- pristine W(110), reaction [C4H9S]* + Mo(PhEt)2 → [C4H9S]Mo(PhEt)* + PhEt (Mo(PhEt)2 = bis(ethylbenzene)molybdenum) at a full inhibitor layer of butanethiol (bound by BuSH → C4H9S* + ½ H2; 6.1 per nm²), less one molecule per cell,, 1.48 nm² cell, gas at 10 Pa: transition-state theory on optB88-vdW//r2SCAN+rVV10 (remark: not checked against measurements; from a constrained structure, not a true saddle; the reference layer relaxed to a lower form; with estimated vibrations) lg(k/s⁻¹) for the reaction starting from the adsorbed state, 250 °C -40.5
- amorphous HfO$_{2}$ surface with an OH density of 6.7 nm⁻², reaction O-H* + HfCl4 → O-HfCl3* + HCl at a full inhibitor layer of isopropanol (bound by iPrOH + OH* → C3H7O* + H2O; 5.0 per nm²), 1.19 nm² cell, gas at 10 Pa: transition-state theory on ωB97M-V//r2SCAN+rVV10 (remark: not checked against measurements; from a constrained structure, not a true saddle; one patch of a glass that a learned potential made; with estimated vibrations) lg(k/s⁻¹) for the reaction starting from the adsorbed state, 250 °C -9.6
- amorphous SiO2 with 4.1 OH per nm², reaction [C5H13O2Si]* + Ru(PhEt)(Et-chd) → [C5H13O2Si]Ru(PhEt)* + Et-chd (Ru(PhEt)(Et-chd) = (1-ethyl-1,4-cyclohexadiene)(ethylbenzene)ruthenium) at a full inhibitor layer of trimethoxy(propyl)silane (bound by Si(nPr)(OMe)3 + H* → SiC5H13O2* + CH4O; 2.8 per nm²), 1.45 nm² cell, gas at 10 Pa: transition-state theory on rev-vdW-DF2//r2SCAN+rVV10 (remark: not checked against measurements; from a constrained structure, not a true saddle; one patch of a glass that a learned potential made; the constraint may raise the top; the slab has a lower form; the true top may be higher; with estimated vibrations) lg(k/s⁻¹) for the reaction starting from the adsorbed state, 250 °C -17.4
- bare TiN(100) surface, reaction Ru(chd)(CO)3 → C9H7O3Ru* + H* (by C-H scission, on the surface's metal atoms; Ru(chd)(CO)3 = tricarbonyl(1,3-cyclohexadiene)ruthenium) at a full inhibitor layer of aniline (bound by aniline → C6H6N* + ½ H2; 4.5 per nm²), 1.78 nm² cell, gas at 10 Pa: transition-state theory on optB88-vdW//r2SCAN+rVV10 (remark: not checked against measurements; from a constrained structure, not a true saddle; with estimated vibrations) lg(k/s⁻¹) for the reaction starting from the adsorbed state, 250 °C -33.7
- pristine Cu(111), reaction [C4H9S]* + Ru(tmm)(CO)3 → [C4H9S]Ru(tmm)(CO)2* + CO (Ru(tmm)(CO)3 = tricarbonyl(trimethylenemethane)ruthenium) at a full inhibitor layer of butanethiol (bound by BuSH → C4H9S* + ½ H2; 6.1 per nm²), less one molecule per cell,, 1.48 nm² cell, gas at 10 Pa: transition-state theory on rev-vdW-DF2//r2SCAN+rVV10 (remark: not checked against measurements; a higher saddle may lie on the way; from a constrained structure, not a true saddle; with estimated vibrations) lg(k/s⁻¹) for the reaction starting from the adsorbed state, 250 °C -17.3, decadic logarithm of the reaction probability per incident molecule at 250 °C -31.3
- pristine Ru(0001), reaction [C4H9S]* + SiH2(NEt2)2 → NEt2* + [C4H9S]SiH2(NEt2) (SiH2(NEt2)2 = bis(diethylamino)silane) at a full inhibitor layer of butanethiol (bound by BuSH → C4H9S* + ½ H2; 5.7 per nm²), 1.57 nm² cell, gas at 10 Pa: transition-state theory on optB88-vdW//r2SCAN+rVV10 (remark: not checked against measurements; from a constrained structure, not a true saddle; with estimated vibrations) lg(k/s⁻¹) for the reaction starting from the adsorbed state, 250 °C -60.2